First-principles data

When the reaction Zr(CH3)4* → Zr(CH3)4(g) at the added Zr atom (originally bonded to 6 F) on β-ZrF4(100) with one ZrF4 adunit (lateral cell area of 1.54 nm²) is calculated with RPBE//r²SCAN+rVV10 (remark: not checked against measurements), the desorption energy of the etch product is -0.06 eV.

We ran DFT (r2SCAN) on an In atom (with a share of the trapped electrons; neighbours O at 2.04, 2.06, 2.17 and 2.36 Å; nearest metal Ga at 2.66 Å; 1.77 Å from the defect) at an O vacancy (charge 0; the missing O was bonded to 3 In and 1 Ga; nearest metals Ga at 1.6 Å, In at 1.8 Å, In at 2.4 Å, In at 2.7 Å and In at 3.4 Å) in amorphous In-Ga-Zn oxide (In:Ga:Zn = 3:1:1) (remark: a learned potential made the glass) and found that its gain of s electrons in the atom's sphere (relative to the same atom without the defect) is 0.06.

When an S atom (bonded to H and C, and to Hf of the surface) of intact adsorbed PhSH on amorphous HfO2 with 6.7 OH groups/nm² (at a coverage of 0.84/nm²) is calculated with r²SCAN on r²SCAN+rVV10 geometries (remark: one small patch, and a learned potential made the glass), the Bader charge of S (ground state) is 0.06 e, the Bader charge of S (with the core hole, counting its charge) is -0.02 e and the adsorbate's gain of Bader electrons with the core hole (which overstates the charge transfer) is 0.15.

When an ordered monolayer of the sulfonic acid C6H6O3S (R-SO3H → RSO3* + H*, R = phenyl, H* on a surface anion) on bare (101)-oriented anatase TiO2 substrate (coverage 3.45 molecules nm⁻², 2 per surface cell) is calculated with rev-vdW-DF2, the mean number of bonds to the surface is 1.5 per molecule and the mean bond length from the molecule's O to the surface's Ti is 2.08 Å.

We ran transition-state theory on r²SCAN+rVV10 on the reaction MoCl5 → MoCl4* + Cl* on bare (111) face of copper (0.88 nm² supercell, gas pressure 10 Pa) (remark: this method missed its lab check on sticking probabilities; the product can fall back, so it assumes a further step that takes 1 s) and found that its log10 of the net rate per site in s⁻¹, ignoring competing reactions (150 °C) is 3.6, its log10 of the net rate per site in s⁻¹, ignoring competing reactions (250 °C) is 3.0, its log10 of the net rate per site in s⁻¹, ignoring competing reactions (350 °C) is 2.5 and its log10 of the net rate per site in s⁻¹, ignoring competing reactions (450 °C) is 2.1.

When interstitial Pt (Pt(i)) diffusion in β-silicon carbide (path: the lowest for long-range travel, charge 0) is calculated with DFT (PBEsol) (remark: not checked against measurements), the migration barrier is 2.04 eV, the migration volume (positive if pressure raises the barrier) is 0.3 Å³, the slope of the migration barrier with tensile biaxial strain in the (001) plane (minimum over orientations) is -74 meV/%, the slope of the migration barrier with tensile biaxial strain in the (001) plane (maximum over orientations) is 28 meV/%, the slope of the migration barrier with tensile strain under uniaxial stress along [110] (minimum over orientations) is -168 meV/% and the slope of the migration barrier with tensile strain under uniaxial stress along [110] (maximum over orientations) is 89 meV/%.

When wurtzite Al0.75Sc0.25N with Be on 6.25% of the cation sites and compensating vacancies on 2.08% of the N sites (stress-free, one quasi-random Al33Sc12Be3N47 cell) is calculated with r²SCAN+rVV10, the effective coordination number of Al is 3.9, the mean bond length of Al is 1.895 Å, the effective coordination number of Sc is 4.0, the mean bond length of Sc is 2.074 Å, the effective coordination number of Be is 3.0 and the mean bond length of Be is 1.726 Å.

When the gas-phase dissociation Al(iBu)2 → Al(iBu) + iBu is calculated with PBE0-D3(BJ)//ωB97X-D3(BJ) (remark: not checked against measurements), the bond dissociation energy at 0 K is 1.86 eV.

When the gas-phase reaction Cr(dmp)3 → Cr(dmp)2 + dmp (dmp: 3-dimethylaminopropyl) is calculated with a collision-limit estimate on PBE0-D3(BJ) (remark: not checked against measurements), the log10 of an upper bound on the high-pressure rate constant in s⁻¹ (200 °C) is 6.1, the log10 of an upper bound on the high-pressure rate constant in s⁻¹ (300 °C) is 8.9 and the log10 of an upper bound on the high-pressure rate constant in s⁻¹ (400 °C) is 10.9.

When Pca2₁ ZrO2 with 6.25% Ti on the cation sites (biaxially strained (+1%) (111) film, one Zr30Ti2O64 special quasi-random supercell, monodomain state, direction 1 the long axis and direction 3 the polar axis, with P measured from fluorite) is calculated with r²SCAN+rVV10 (remark: not checked against measurements), the elastic constant C11 is 277 GPa, the elastic constant C22 is 359 GPa, the elastic constant C33 is 360 GPa, the elastic constant C23 is 107 GPa, the elastic constant C13 is 66 GPa and the elastic constant C12 is 92 GPa.

When gaseous InH2(NHMe)⁻ (doublet, anion of: dihydrido(methylamido)indium) is calculated with ωB97X-D3(BJ), the In-H distance (center to ligand) is 1.787 Å, the In-N distance is 2.135 Å, the H-In-H angle is 114 degrees, the smallest H-In-N angle is 106 degrees and the largest H-In-N angle is 107 degrees.

When the ligand transfer F* + Hacac → acac* + HF, which hands acac to a top La atom (originally bonded to 9 F) on LaF3(0001) (lateral cell area of 1.33 nm²) is calculated with transition-state theory on ωB97M-V//r²SCAN+rVV10 (remark: r2SCAN+rVV10 missed its lab check on barriers; a higher saddle may lie on the way; a lower path may exist; other bonds change too; the products lie above the transition state), the log10 of the rate of crossing the barrier in s⁻¹ (from the gas at 1 Torr, per free site, 250 °C) is 2.8, the log10 of the rate of crossing the barrier in s⁻¹ (from the gas at 1 Torr, per free site, 350 °C) is 2.5, the log10 of the rate constant of crossing the barrier in s⁻¹ (from the adsorbed state, 150 °C) is 1.6, the log10 of the rate constant of crossing the barrier in s⁻¹ (from the adsorbed state, 250 °C) is 3.9 and the log10 of the rate constant of crossing the barrier in s⁻¹ (from the adsorbed state, 350 °C) is 5.4.

We ran LAK on r²SCAN geometries on an O atom (bonded to 2 In and 1 Zn at 1.86 to 2.05 Å) in a-InGaZnO (In:Ga:Zn = 4:2:3) (defect-free quenched configuration #6) (remark: such values missed their lab check; a learned potential made the glass) and found that its quadrupole coupling C_Q of ¹⁷O is 5.11 MHz.

We ran hybrid DFT (HSE06) on a Na(i) center in ordered Sc0.125Al0.875N in Cm, No. 8 (ordered phase of the alloy) (remark: a lower state may be missing; the carriers may be the host's own; this method missed its lab check on levels) and found that its zero phonon line (hole capture at charge 0) is 5.00 eV, its relaxation energy (hole capture at charge 0) is 1.14 eV, its mean phonon energy (hole capture at charge 0) is 69 meV, its lower bound on the Huang Rhys factor (hole capture at charge 0) is 16.7, its classical barrier to nonradiative capture (hole capture at charge 0) is 3.25 eV and its emission peak if radiative (hole capture at charge 0) is 3.86 eV.

We ran DFT (r2SCAN) on a Ga atom (bonded to 4 O; 2.81 Å from the defect) at interstitial H (charge -1; as H on metal; nearest metals Ga at 1.6 Å, Ga at 2.0 Å, Ga at 2.8 Å, Zn at 3.3 Å and In at 3.4 Å) in underdense amorphous InGaZnO4 of density 4.75 g/cm³ (remark: such values missed their lab check; a learned potential made the glass; usually not the lowest form at this charge) and found that its quadrupole coupling C_Q of ⁷¹Ga is -18.9 MHz and its field-gradient asymmetry η is 0.79.

We ran DFT (r2SCAN) on a Br(Ge) center in alpha-germanium (net charge +1 e) (remark: rough, as its electronic state depends on the k-points) and found that its displacement of Br from the lattice site is 0.14 Å.